Simulation summary

We ran PBEsol+DMFT on BaCoIrCu [Cm] and found that its theoretical band gap is 0.00 eV. When Rb4RuO4 [C2/m] is calculated with r²SCAN+D3(BJ)-ATM, the cell volume per atom is 20.8 Å³ per atom. We ran hybrid DFT (HSE06) on Mg2Pd3Ga [P-3m1] and found that its cell volume per atom is 15.3 Å³ per atom. When Hf6ZnAg5 [Cmm2] is calculated with r²SCAN+rVV10, the formation energy is -0.12 eV per atom. When SiSSe [Cmmm] (under 4 GPa) is calculated with optPBE-vdW, the cell volume per atom is 22.1 Å³ per atom. We ran N12 on MgBi2O6 [P4_2/mnm] (+1% [001] uniaxial strain) and found that its softest optical mode frequency at q = 0 (negative if unstable) is 54.33 cm⁻¹. We ran DFT (r2SCAN) on Zr2TaRu6Zn3 [Cmmm] and found that its cell volume per atom is 15.0 Å³ per atom. We ran DFT (PBEsol) on B5N4P [I-4] (+0.8% [001] uniaxial strain) and found that its strain energy per atom is 0.730 meV per atom and its uniaxial stress σ (positive in tension) is 4.507 GPa. We ran r²SCAN+D4 on BaCdO2 [Pnma] (lattice fixed to that of SrCdO2) and found that its static dielectric constant ε0 is 12.7. We ran DFT (r2SCAN) on Rb2KTlCl4 [P2/m] and found that its me* is 0.67 m0. When CsKPdC2 [P3m1] is calculated with vdW-DF-C09, the compression modulus is 41 GPa. We ran r²SCAN+D3(BJ) on Sr3Bi2Se6 [R-3m] and found that its hole effective mass (harmonic mean over directions) is 0.670 m0.